Computed values

| compound | symmetry | case | theory | remark | result |
|---|---|---|---|---|---|
| Os$_2$Al$_3$ intermetallic | I4/mmm | freestanding 2.12 nm thick membrane with (001) surface orientation, made, atomic layers: 15, termination: Al on Os (both faces), unrelaxed first interlayer spacing: 1.26 Å, temperature: 300 K, current direction: [010] | PBEsol on rescaled r2SCAN geometries | not checked against measurements | ballistic-limit G/W 14.6 G₀/nm; Sharvin conductance per unit area 0.533 ×10¹⁵ S/m²; (G$_{bal}$/A)/(G$_{bal}$/A)_bulk 0.956; (σ/τ)/(σ/τ)_bulk at equal constant τ 1.04 |
| HfSi2 | Cmcm | free-standing 2.43 nm thick (010) film, 16 atomic layers, both faces Si-terminated and cut 2.10 Å above the next Hf layer, 300 K, current along [001] | r²SCAN | not checked against measurements | ballistic-limit G/W 13.8 G₀/nm; Sharvin conductance per unit area 0.440 ×10¹⁵ S/m²; (G$_{bal}$/A)/(G$_{bal}$/A)_bulk 1.05; (σ/τ)/(σ/τ)_bulk at equal constant τ 0.986 |
| PtAl intermetallic | P2$_1$3 | freestanding 0.73 nm thick membrane with (100) surface orientation, made, ordered adsorption of 4.2 F atoms per nm² on the upper surface of a film 6 atomic layers thick, both surfaces ending in Al/Pt and cut 0.92 Å above the next Al/Pt layer, current flow at 300 K along the in-plane <100> direction that conducts better | r²SCAN | not checked against measurements | ballistic-limit G/W 3.61 G₀/nm; Sharvin conductance per unit area 0.382 ×10¹⁵ S/m²; (G$_{bal}$/A)/(G$_{bal}$/A)_bulk 1.89; (σ/τ)/(σ/τ)_bulk at equal constant τ 1.85; ballistic conductance ratio G/G$_{clean}$ (same crystallographic direction) 0.808 |
| Co | Fm-3m | free-standing 1.84 nm thick (110) film, 15 atomic layers, 300 K, current along [1-10] | GGA-PBEsol | not checked against measurements; a lower magnetic state may have been missed | ballistic-limit G/W 32.3 G₀/nm; Sharvin conductance per unit area 1.36 ×10¹⁵ S/m²; (G$_{bal}$/A)/(G$_{bal}$/A)_bulk 0.819; (σ/τ)/(σ/τ)_bulk at equal constant τ 0.783; majority-spin fraction of the ballistic conductance 38 % |
| gold dialuminide (AuAl$_2$) | Fm$\bar{3}$m | freestanding 0.21 nm thick membrane with (110) surface orientation, made, 1-atomic-layer slab, [001] transport direction, 300 K | r²SCAN | not checked against measurements | width-normalised ballistic conductance for a chemical potential shift of -0.2 eV 3.41 G₀/nm; width-normalised ballistic conductance for a chemical potential shift of -0.1 eV 3.62 G₀/nm; width-normalised ballistic conductance for a chemical potential shift of +0.1 eV 3.43 G₀/nm; width-normalised ballistic conductance for a chemical potential shift of +0.2 eV 2.90 G₀/nm |
| zirconium disilicide (ZrSi$_2$) | Cmcm | freestanding 1.83 nm thick membrane with (001) surface orientation, made, 10-monolayer film, J ∥ [100], 300 K | r²SCAN | not checked against measurements | width-normalised ballistic conductance for a chemical potential shift of -0.2 eV 7.97 G₀/nm; width-normalised ballistic conductance for a chemical potential shift of -0.1 eV 7.21 G₀/nm; width-normalised ballistic conductance for a chemical potential shift of +0.1 eV 4.68 G₀/nm; width-normalised ballistic conductance for a chemical potential shift of +0.2 eV 3.77 G₀/nm |
| tantalum monoarsenide (TaAs) | I4$_1$md | freestanding 1.17 nm thick membrane with (001) surface orientation, made, 8 atomic layers thick, inequivalent surfaces, Ta-terminated top covered by an ordered hydrogen overlayer at 8.4 atoms nm⁻², T = 300 K, current ∥ the less conductive in-plane ⟨100⟩ axis | RPBE on rescaled r2SCAN geometries | not checked against measurements | width-normalised ballistic conductance for a chemical potential shift of -0.2 eV 4.44 G₀/nm; width-normalised ballistic conductance for a chemical potential shift of -0.1 eV 4.08 G₀/nm; width-normalised ballistic conductance for a chemical potential shift of +0.1 eV 3.60 G₀/nm; width-normalised ballistic conductance for a chemical potential shift of +0.2 eV 2.39 G₀/nm |
| triniobium aluminide (Nb$_3$Al) | Pm$\bar{3}$n | freestanding 0.72 nm thick membrane with (100) surface orientation, made, 5 atomic planes, Al/Nb termination top and bottom, 300 K, I ∥ less conductive in-plane <100> axis | PBEsol + non-self-consistent spin-orbit coupling on rescaled r2SCAN geometries | not checked against measurements; functionals differ widely on its moments | ballistic-limit G/W 5.08 G₀/nm; Sharvin conductance per unit area 0.555 ×10¹⁵ S/m²; (G$_{bal}$/A)/(G$_{bal}$/A)_bulk 0.614; (σ/τ)/(σ/τ)_bulk at equal constant τ 0.537 |
| TiAl | P4/mmm | free-standing 2.31 nm thick (111) film, indices of the four-atom cell, 10 atomic layers, 300 K, current along [1-10] | r²SCAN | not checked against measurements; a lower magnetic state may have been missed; magnetic here, unlike the bulk, perhaps spuriously; functionals differ widely on its moments | ballistic-limit G/W 15.3 G₀/nm; Sharvin conductance per unit area 0.513 ×10¹⁵ S/m²; (G$_{bal}$/A)/(G$_{bal}$/A)_bulk 0.610; (σ/τ)/(σ/τ)_bulk at equal constant τ 0.466; majority-spin fraction of the ballistic conductance 49 % |
| platinum monosilicide (PtSi) | Pnma | freestanding 1.79 nm thick membrane with (001) surface orientation, made, atomic layers: 24, termination: Si on Pt (both faces), unrelaxed first interlayer spacing: 0.66 Å, temperature: 300 K, current direction: [010] | PBEsol on rescaled r2SCAN geometries | not checked against measurements | width-normalised ballistic conductance for a chemical potential shift of -0.2 eV 11.7 G₀/nm; width-normalised ballistic conductance for a chemical potential shift of -0.1 eV 11.2 G₀/nm; width-normalised ballistic conductance for a chemical potential shift of +0.1 eV 9.96 G₀/nm; width-normalised ballistic conductance for a chemical potential shift of +0.2 eV 9.91 G₀/nm |
| NiSi | Pnma | free-standing 1.11 nm thick (001) film, 16 atomic layers, both faces Si-terminated and cut 0.59 Å above the next Ni layer, with 5.9 F atoms/nm² adsorbed in an ordered layer on the top face, 300 K, current along [010] | RPBE on rescaled r2SCAN geometries | not checked against measurements | ballistic-limit G/W 8.35 G₀/nm; Sharvin conductance per unit area 0.571 ×10¹⁵ S/m²; (G$_{bal}$/A)/(G$_{bal}$/A)_bulk 1.01; (σ/τ)/(σ/τ)_bulk at equal constant τ 0.840; ballistic conductance ratio G/G$_{clean}$ (same crystallographic direction) 1.06 |
| tantalum(III) nitride (TaN) | Fm$\bar{3}$m | freestanding 2.92 nm thick membrane with (111) surface orientation, made, 23 atomic layers, Ta-terminated on both sides, T = 300 K, transport along [10$\bar{1}$] | PBEsol on rescaled r2SCAN geometries | not checked against measurements | width-normalised ballistic conductance for a chemical potential shift of -0.2 eV 35.9 G₀/nm; width-normalised ballistic conductance for a chemical potential shift of -0.1 eV 35.0 G₀/nm; width-normalised ballistic conductance for a chemical potential shift of +0.1 eV 35.7 G₀/nm; width-normalised ballistic conductance for a chemical potential shift of +0.2 eV 38.6 G₀/nm |
| copper (Cu) | Fm$\bar{3}$m | freestanding 1.07 nm thick membrane with (100) surface orientation, made, 6 atomic layers thick, top surface covered by an ordered nitrogen overlayer at 7.8 atoms nm⁻², T = 300 K, current ∥ [001] | RPBE on rescaled r2SCAN geometries | not checked against measurements | width-normalised ballistic conductance for a chemical potential shift of -0.2 eV 9.06 G₀/nm; width-normalised ballistic conductance for a chemical potential shift of -0.1 eV 8.75 G₀/nm; width-normalised ballistic conductance for a chemical potential shift of +0.1 eV 9.35 G₀/nm; width-normalised ballistic conductance for a chemical potential shift of +0.2 eV 9.98 G₀/nm |
| niobium monophosphide (NbP) | I4$_1$md | freestanding 1.09 nm thick membrane with (112) surface orientation, made, 10 atomic planes, asymmetric terminations, Nb-terminated upper surface with an ordered array of 3.4 Cl adatoms per nm², 300 K, current parallel to [11$\bar{1}$] | PBEsol + non-self-consistent spin-orbit coupling on rescaled r2SCAN geometries | not checked against measurements; functionals differ widely on its moments | ballistic-limit G/W 2.72 G₀/nm; Sharvin conductance per unit area 0.194 ×10¹⁵ S/m²; (G$_{bal}$/A)/(G$_{bal}$/A)_bulk 5.51; (σ/τ)/(σ/τ)_bulk at equal constant τ 3.44; ballistic conductance ratio G/G$_{clean}$ (same crystallographic direction) 1.17 |
| ditungsten nitride (W$_2$N) | I4$_1$/amd | freestanding 1.18 nm thick membrane with (001) surface orientation, made, 18-atomic-layer film, top and bottom W-terminated, cut placed 0.14 Å above the next N layer, 300 K, current along whichever in-plane ⟨100⟩ axis conducts more | PBEsol on rescaled r2SCAN geometries | not checked against measurements | width-normalised ballistic conductance for a chemical potential shift of -0.2 eV 11.4 G₀/nm; width-normalised ballistic conductance for a chemical potential shift of -0.1 eV 13.0 G₀/nm; width-normalised ballistic conductance for a chemical potential shift of +0.1 eV 12.2 G₀/nm; width-normalised ballistic conductance for a chemical potential shift of +0.2 eV 11.8 G₀/nm |
| diplatinum silicide (Pt$_2$Si) | I4/mmm | freestanding 0.61 nm thick membrane with (112) surface orientation, made, 3-monolayer film, J ∥ [11$\bar{1}$], 300 K | RPBE on rescaled r2SCAN geometries | not checked against measurements | ballistic-limit G/W 5.54 G₀/nm; Sharvin conductance per unit area 0.695 ×10¹⁵ S/m²; (G$_{bal}$/A)/(G$_{bal}$/A)_bulk 0.886; (σ/τ)/(σ/τ)_bulk at equal constant τ 0.827 |
| molybdenum monophosphide (MoP) | P$\bar{6}$m2 | freestanding 0.65 nm thick membrane with (11$\bar{2}$0) surface orientation, made, 4 atomic layers thick, top surface covered by an ordered chlorine overlayer at 5.6 atoms nm⁻², T = 300 K, current ∥ [0001] | RPBE on rescaled r2SCAN geometries | not checked against measurements; functionals differ widely on its moments; the adsorbed atoms are so close that they probably repel and overlap | width-normalised ballistic conductance for a chemical potential shift of -0.2 eV 4.54 G₀/nm; width-normalised ballistic conductance for a chemical potential shift of -0.1 eV 4.67 G₀/nm; width-normalised ballistic conductance for a chemical potential shift of +0.1 eV 4.47 G₀/nm; width-normalised ballistic conductance for a chemical potential shift of +0.2 eV 5.07 G₀/nm |
| vanadium disilicide (VSi$_2$) | P6$_2$22 | freestanding 1.48 nm thick membrane with (0001) surface orientation, made, 7-monolayer film, J ∥ [11$\bar{2}$0], 300 K | r²SCAN | not checked against measurements; magnetic here, unlike the bulk, perhaps spuriously | width-normalised ballistic conductance for a chemical potential shift of -0.2 eV 4.78 G₀/nm; width-normalised ballistic conductance for a chemical potential shift of -0.1 eV 5.44 G₀/nm; width-normalised ballistic conductance for a chemical potential shift of +0.1 eV 5.22 G₀/nm; width-normalised ballistic conductance for a chemical potential shift of +0.2 eV 5.97 G₀/nm |
| tantalum monophosphide (TaP) | I4$_1$md | freestanding 0.57 nm thick membrane with (001) surface orientation, made, 4 atomic layers thick, inequivalent surfaces, Ta-terminated top covered by an ordered fluorine overlayer at 9 atoms nm⁻², T = 300 K, current ∥ the less conductive in-plane ⟨100⟩ axis | r²SCAN | not checked against measurements | ballistic-limit G/W 2.35 G₀/nm; Sharvin conductance per unit area 0.320 ×10¹⁵ S/m²; (G$_{bal}$/A)/(G$_{bal}$/A)_bulk 6.27; (σ/τ)/(σ/τ)_bulk at equal constant τ 3.28 |
| Pt$_2$Al$_3$ intermetallic | P$\bar{3}$m1 | freestanding 0.42 nm thick membrane with (01$\bar{1}$2) surface orientation, made, 6-monolayer film, J ∥ [2$\bar{1}$$\bar{1}$0], 300 K | PBEsol on rescaled r2SCAN geometries | not checked against measurements | width-normalised ballistic conductance for a chemical potential shift of -0.2 eV 4.92 G₀/nm; width-normalised ballistic conductance for a chemical potential shift of -0.1 eV 4.92 G₀/nm; width-normalised ballistic conductance for a chemical potential shift of +0.1 eV 3.72 G₀/nm; width-normalised ballistic conductance for a chemical potential shift of +0.2 eV 3.30 G₀/nm |
| OsAl intermetallic | Pm$\bar{3}$m | freestanding 2.33 nm thick membrane with (110) surface orientation, made, 11-monolayer film, J ∥ [1$\bar{1}$0], 300 K | RPBE on rescaled r2SCAN geometries | not checked against measurements | width-normalised ballistic conductance for a chemical potential shift of -0.2 eV 28.9 G₀/nm; width-normalised ballistic conductance for a chemical potential shift of -0.1 eV 28.4 G₀/nm; width-normalised ballistic conductance for a chemical potential shift of +0.1 eV 27.5 G₀/nm; width-normalised ballistic conductance for a chemical potential shift of +0.2 eV 25.4 G₀/nm |
| niobium monoarsenide (NbAs) | I4$_1$md | freestanding 1.81 nm thick membrane with (112) surface orientation, made, 16 atomic layers thick, inequivalent surfaces, Nb termination on top, current in the [11$\bar{1}$] direction at 300 K | r²SCAN | not checked against measurements; magnetic here, unlike the bulk, perhaps spuriously; functionals differ widely on its moments; another spin state competes; the density wasn't fully converged | ballistic-limit G/W 3.35 G₀/nm; Sharvin conductance per unit area 0.143 ×10¹⁵ S/m²; (G$_{bal}$/A)/(G$_{bal}$/A)_bulk 4.82; (σ/τ)/(σ/τ)_bulk at equal constant τ 2.80; majority-spin fraction of the ballistic conductance 58 % |
| TiSi2 | Fddd | free-standing 1.24 nm thick (010) film, with a the shortest axis and c the longest, 18 atomic layers, both faces Si-terminated and cut 0.72 Å above the next Ti layer, with 4.9 O atoms/nm² adsorbed in an ordered layer on the top face, 300 K, current along [100] | PBEsol on rescaled r2SCAN geometries | not checked against measurements | ballistic-limit G/W 8.39 G₀/nm; Sharvin conductance per unit area 0.528 ×10¹⁵ S/m²; (G$_{bal}$/A)/(G$_{bal}$/A)_bulk 0.786; (σ/τ)/(σ/τ)_bulk at equal constant τ 0.550; ballistic conductance ratio G/G$_{clean}$ (same crystallographic direction) 0.895 |
| tantalum(IV) carbide (TaC) | Fm$\bar{3}$m | freestanding 1.16 nm thick membrane with (111) surface orientation, made, 9 atomic layers, Ta-terminated on both sides, T = 300 K, transport along [10$\bar{1}$] | PBEsol on rescaled r2SCAN geometries | not checked against measurements | ballistic-limit G/W 6.15 G₀/nm; Sharvin conductance per unit area 0.413 ×10¹⁵ S/m²; (G$_{bal}$/A)/(G$_{bal}$/A)_bulk 0.382; (σ/τ)/(σ/τ)_bulk at equal constant τ 0.159 |